[DFT (PBEsol)] antipolar orthorhombic HfO₂ (Pbca) with 6.25 cat.% Y, 3.12 cat.% Si and charge-compensating oxygen vacancies (1.56% of O sites), no applied stress, one SQS realization with cell contents Hf₂₉Y₂SiO₆₃ (remark: not checked against measurements): shortest edge of the pseudocubic cell = 5.009 Å, middle edge of the pseudocubic cell = 5.062 Å, longest edge of the pseudocubic cell = 5.213 Å
[r²SCAN+rVV10] antipolar Pbca phase of HfO₂ with uncompensated oxygen vacancies at 1.56% of the oxygen sites, pseudomorphic to the polar phase's (001) plane biaxially strained by +2%, adopting its own minimum-energy orientation, Hf₃₂O₆₃ cell (remark: not checked against measurements): shortest edge of the pseudocubic cell = 4.911 Å, middle edge of the pseudocubic cell = 5.117 Å, longest edge of the pseudocubic cell = 5.334 Å
[DFT (LDA)] antipolar o-Hf₀.₅Zr₀.₅O₂ (Pbca) with 18.8% Ga cation substitution compensated by 4.69% vacancies on the O sublattice, no applied stress, one SQS realization with cell contents Hf₁₃Zr₁₃Ga₆O₆₁ (remark: not checked against measurements): shortest edge of the pseudocubic cell = 4.956 Å, middle edge of the pseudocubic cell = 4.996 Å, longest edge of the pseudocubic cell = 5.129 Å
[DFT (r2SCAN)] antipolar orthorhombic (Pbca) Hf₀.₅Zr₀.₅O₂ doped with 6.25 cat.% Ce, in-plane lattice fixed to the polar phase's (111) plane at 0% biaxial strain, most stable orientation of this phase, one Hf₁₅Zr₁₅Ce₂O₆₄ special quasirandom structure (remark: not checked against measurements): shortest edge of the pseudocubic cell = 5.067 Å, middle edge of the pseudocubic cell = 5.105 Å, longest edge of the pseudocubic cell = 5.271 Å
[DFT (r2SCAN)] Al-doped, O-deficient tetragonal HfO₂ (P42/nmc) with Al on 6.25% of cation sites and compensating vacancies on 1.56% of O sites, no applied stress, one SQS realization with cell contents Hf₃₀Al₂O₆₃ (remark: not checked against measurements; the tetragonal cell is distorted, and is tetragonal only on average): shortest edge of the pseudocubic cell = 5.060 Å, middle edge of the pseudocubic cell = 5.061 Å, longest edge of the pseudocubic cell = 5.184 Å
[r²SCAN+rVV10] Ga-Ta co-doped m-ZrO₂ (P21/c), 6.25 cat% Ga and 6.25 cat% Ta, no applied stress, one SQS realization with cell contents Zr₂₈Ga₂Ta₂O₆₄ (remark: not checked against measurements): shortest edge of the pseudocubic cell = 5.110 Å, middle edge of the pseudocubic cell = 5.177 Å, longest edge of the pseudocubic cell = 5.308 Å
[DFT (PBEsol)] Al-P co-doped m-HfO₂ (P21/c), 6.25 cat% Al and 6.25 cat% P, no applied stress, one SQS realization with cell contents Hf₂₈Al₂P₂O₆₄ (remark: not checked against measurements): shortest edge of the pseudocubic cell = 5.111 Å, middle edge of the pseudocubic cell = 5.132 Å, longest edge of the pseudocubic cell = 5.304 Å
[r²SCAN+rVV10] polar orthorhombic (Pca21) ZrO2 with Al on 6.25% of the cation sites and compensating vacancies on 1.56% of the O sites, clamped to the polar phase's (111) plane at 0% biaxial strain, in its own lowest orientation, one quasi-random Zr30Al2O63 cell (remark: not checked against measurements): shortest edge of the pseudocubic cell = 5.045 Å, middle edge of the pseudocubic cell = 5.059 Å, longest edge of the pseudocubic cell = 5.264 Å
[DFT (PBEsol)] Sc-doped, O-deficient tetragonal HfO₂ (P42/nmc) with Sc on 6.25% of cation sites and compensating vacancies on 1.56% of O sites, in-plane lattice fixed to the polar phase's (001) plane at -2% biaxial strain, most stable orientation of this phase, one Hf₃₀Sc₂O₆₃ special quasirandom structure (remark: not checked against measurements): shortest edge of the pseudocubic cell = 4.917 Å, middle edge of the pseudocubic cell = 5.083 Å, longest edge of the pseudocubic cell = 5.117 Å
[DFT (LDA)] antipolar orthorhombic (Pbca) HfO2 with N on 6.25% of the anion sites and compensating vacancies on 3.12% of the O sites, stress-free, Hf32O58N4 cell (remark: not checked against measurements): shortest edge of the pseudocubic cell = 4.966 Å, middle edge of the pseudocubic cell = 5.027 Å, longest edge of the pseudocubic cell = 5.152 Å
[DFT (r2SCAN)] antipolar o-HfO₂ (Pbca) with 6.25% Al cation substitution compensated by 1.56% vacancies on the O sublattice, in-plane lattice fixed to the polar phase's (001) plane at +2% biaxial strain, most stable orientation of this phase, one Hf₃₀Al₂O₆₃ special quasirandom structure (remark: not checked against measurements): shortest edge of the pseudocubic cell = 4.916 Å, middle edge of the pseudocubic cell = 5.111 Å, longest edge of the pseudocubic cell = 5.349 Å
[r²SCAN+rVV10] antipolar orthorhombic (Pbca) HfO₂ doped with 6.25 cat.% Si, in-plane lattice fixed to the polar phase's (111) plane at +3% biaxial strain, most stable orientation of this phase, one Hf₃₀Si₂O₆₄ special quasirandom structure (remark: not checked against measurements): shortest edge of the pseudocubic cell = 5.062 Å, middle edge of the pseudocubic cell = 5.095 Å, longest edge of the pseudocubic cell = 5.255 Å
[DFT (PBEsol)] monoclinic (P21/c) Hf0.5Zr0.5O2, clamped to the polar phase's (011) plane at -3% biaxial strain, in its own lowest orientation, one quasi-random Hf16Zr16O64 cell (remark: not checked against measurements): shortest edge of the pseudocubic cell = 5.085 Å, middle edge of the pseudocubic cell = 5.152 Å, longest edge of the pseudocubic cell = 5.379 Å
[r²SCAN+rVV10] non-polar orthorhombic (Pbcn) HfO2 with Gd on 6.25% of the cation sites, Ce on 3.12% of the cation sites and compensating vacancies on 1.56% of the O sites, stress-free, one quasi-random Hf29Gd2CeO63 cell (remark: not checked against measurements): shortest edge of the pseudocubic cell = 4.990 Å, middle edge of the pseudocubic cell = 5.212 Å, longest edge of the pseudocubic cell = 5.639 Å
[DFT (PBEsol)] antipolar orthorhombic (Pbca) Hf0.5Zr0.5O2 with N on 6.25% of the anion sites and compensating vacancies on 3.12% of the O sites, stress-free, one quasi-random Hf16Zr16O58N4 cell (remark: not checked against measurements): shortest edge of the pseudocubic cell = 5.021 Å, middle edge of the pseudocubic cell = 5.091 Å, longest edge of the pseudocubic cell = 5.200 Å
[DFT (PBEsol)] non-polar orthorhombic (Pbcn) HfO2 with Se on 6.25% of the anion sites, Hf₃₂O₆₀Se₄ cell at its equilibrium lattice parameters (remark: not checked against measurements): shortest edge of the pseudocubic cell = 5.036 Å, middle edge of the pseudocubic cell = 5.230 Å, longest edge of the pseudocubic cell = 5.722 Å
[DFT (PBEsol)] Mg-Ta co-doped m-ZrO₂ (P21/c), 3.12 cat% Mg and 6.25 cat% Ta, no applied stress, one SQS realization with cell contents Zr₂₉Ta₂MgO₆₄ (remark: not checked against measurements): shortest edge of the pseudocubic cell = 5.113 Å, middle edge of the pseudocubic cell = 5.195 Å, longest edge of the pseudocubic cell = 5.286 Å
[DFT (PBEsol)] HfO₂ in the monoclinic P21/c phase with cation-site fractions of 3.12% Al and 3.12% Sc and a compensating O-site vacancy fraction of 1.56%, no applied stress, one SQS realization with cell contents Hf₃₀AlScO₆₃ (remark: not checked against measurements): shortest edge of the pseudocubic cell = 5.099 Å, middle edge of the pseudocubic cell = 5.160 Å, longest edge of the pseudocubic cell = 5.257 Å
[DFT (LDA)] antipolar orthorhombic (Pbca) HfO2 with Sm on 6.25% of the cation sites and compensating vacancies on 1.56% of the O sites, stress-free, one quasi-random Hf30Sm2O63 cell (remark: not checked against measurements): shortest edge of the pseudocubic cell = 4.988 Å, middle edge of the pseudocubic cell = 5.032 Å, longest edge of the pseudocubic cell = 5.196 Å
[r²SCAN+rVV10] (Y, Ta)-codoped t-ZrO₂ (P42/nmc) with dopants on 12.5% and 12.5% of cation sites, respectively, no applied stress, one SQS realization with cell contents Zr₂₄Y₄Ta₄O₆₄ (remark: not checked against measurements): shortest edge of the pseudocubic cell = 5.107 Å, middle edge of the pseudocubic cell = 5.123 Å, longest edge of the pseudocubic cell = 5.193 Å
[DFT (r2SCAN)] Lu-Ta co-doped m-ZrO₂ (P21/c), 12.5 cat% Lu and 12.5 cat% Ta, no applied stress, one SQS realization with cell contents Zr₂₄Lu₄Ta₄O₆₄ (remark: not checked against measurements): shortest edge of the pseudocubic cell = 5.147 Å, middle edge of the pseudocubic cell = 5.224 Å, longest edge of the pseudocubic cell = 5.323 Å
[hybrid DFT (HSE06)] Sc-W co-doped m-Hf₀.₅Zr₀.₅O₂ (P21/c), 6.25 cat% Sc and 3.12 cat% W, no applied stress, one SQS realization with cell contents Zr₁₅Hf₁₄Sc₂WO₆₄ (remark: not checked against measurements): shortest edge of the pseudocubic cell = 5.130 Å, middle edge of the pseudocubic cell = 5.175 Å, longest edge of the pseudocubic cell = 5.309 Å
[r²SCAN+rVV10] HfO₂ in the monoclinic P21/c phase with cation-site fractions of 6.25% Y and 6.25% Sc and a compensating O-site vacancy fraction of 3.12%, no applied stress, one SQS realization with cell contents Hf₂₈Y₂Sc₂O₆₂ (remark: not checked against measurements): shortest edge of the pseudocubic cell = 5.134 Å, middle edge of the pseudocubic cell = 5.173 Å, longest edge of the pseudocubic cell = 5.286 Å
[DFT (LDA)] tetragonal (P42/nmc) ZrO2 with Sm on 18.8% of the cation sites and compensating vacancies on 4.69% of the O sites, stress-free, one quasi-random Zr26Sm6O61 cell (remark: not checked against measurements; the tetragonal cell is distorted, and is tetragonal only on average; nearer to cubic than to tetragonal): shortest edge of the pseudocubic cell = 5.106 Å, middle edge of the pseudocubic cell = 5.111 Å, longest edge of the pseudocubic cell = 5.115 Å
[DFT (PBEsol)] Ti-doped m-HfO₂ (P21/c), 6.25 cat% Ti, in-plane lattice fixed to the polar phase's (001) plane at -3% biaxial strain, most stable orientation of this phase, one Hf₃₀Ti₂O₆₄ special quasirandom structure (remark: not checked against measurements): shortest edge of the pseudocubic cell = 4.849 Å, middle edge of the pseudocubic cell = 5.062 Å, longest edge of the pseudocubic cell = 5.377 Å
[DFT (r2SCAN)] Sc-Ta co-doped m-HfO₂ (P21/c), 6.25 cat% Sc and 6.25 cat% Ta, no applied stress, one SQS realization with cell contents Hf₂₈Sc₂Ta₂O₆₄ (remark: not checked against measurements): shortest edge of the pseudocubic cell = 5.102 Å, middle edge of the pseudocubic cell = 5.170 Å, longest edge of the pseudocubic cell = 5.285 Å
[DFT (r2SCAN)] Ga-Nb co-doped m-HfO₂ (P21/c), 12.5 cat% Ga and 12.5 cat% Nb, no applied stress, one SQS realization with cell contents Hf₂₄Ga₄Nb₄O₆₄ (remark: not checked against measurements): shortest edge of the pseudocubic cell = 5.070 Å, middle edge of the pseudocubic cell = 5.093 Å, longest edge of the pseudocubic cell = 5.310 Å
[r²SCAN+rVV10] antipolar o-Hf₀.₅Zr₀.₅O₂ (Pbca) with 6.25% La cation substitution compensated by 1.56% vacancies on the O sublattice, in-plane lattice fixed to the polar phase's (111) plane at -3% biaxial strain, most stable orientation of this phase, one Hf₁₅Zr₁₅La₂O₆₃ special quasirandom structure (remark: not checked against measurements): shortest edge of the pseudocubic cell = 4.986 Å, middle edge of the pseudocubic cell = 5.048 Å, longest edge of the pseudocubic cell = 5.215 Å
[r²SCAN+rVV10] t-phase Hf₀.₅Zr₀.₅O₂ (space group P42/nmc) with 6.25 cation% Ge, in-plane lattice fixed to the polar phase's (001) plane at 0% biaxial strain, most stable orientation of this phase, one Hf₁₅Zr₁₅Ge₂O₆₄ special quasirandom structure (remark: not checked against measurements; the tetragonal cell is distorted, and is tetragonal only on average): shortest edge of the pseudocubic cell = 5.018 Å, middle edge of the pseudocubic cell = 5.062 Å, longest edge of the pseudocubic cell = 5.278 Å
[DFT (PBEsol)] monoclinic HfO₂, space group P21/c, doped with gadolinium (6.25% of cation sites) and containing 1.56% compensating oxygen vacancies, in-plane lattice fixed to the polar phase's (001) plane at +3% biaxial strain, most stable orientation of this phase, one Hf₃₀Gd₂O₆₃ special quasirandom structure (remark: not checked against measurements): shortest edge of the pseudocubic cell = 5.111 Å, middle edge of the pseudocubic cell = 5.187 Å, longest edge of the pseudocubic cell = 5.404 Å
[DFT (r2SCAN)] antipolar orthorhombic (Pbca) HfO₂ doped with 6.25 cat.% C, no applied stress, one SQS realization with cell contents Hf₃₀C₂O₆₄ (remark: not checked against measurements): shortest edge of the pseudocubic cell = 5.022 Å, middle edge of the pseudocubic cell = 5.070 Å, longest edge of the pseudocubic cell = 5.220 Å
[DFT (PBEsol)] antipolar o-ZrO₂ (Pbca) with 6.25% Co cation substitution compensated by 3.12% vacancies on the O sublattice, no applied stress, one SQS realization with cell contents Zr₃₀Co₂O₆₂ (remark: not checked against measurements): shortest edge of the pseudocubic cell = 5.011 Å, middle edge of the pseudocubic cell = 5.088 Å, longest edge of the pseudocubic cell = 5.233 Å